Computed values

Q: What does r2SCAN give for CaZn₃PS₂Cl (Immm) (remark: doubtful: the cell and its end members may not have kept one structure)?
A: The energy of mixing from Ca4PS2Cl and Zn4PS2Cl in the I4/mmm structure is 64.58 meV/atom.

Q: What does OFR2 give for Ca₂Zn₂PS₂Cl (Imm2) (remark: doubtful: it includes the strain energy of another functional's geometry)?
A: The energy of mixing from Ca4PS2Cl and Zn4PS2Cl in the I4/mmm structure is 41.99 meV/atom.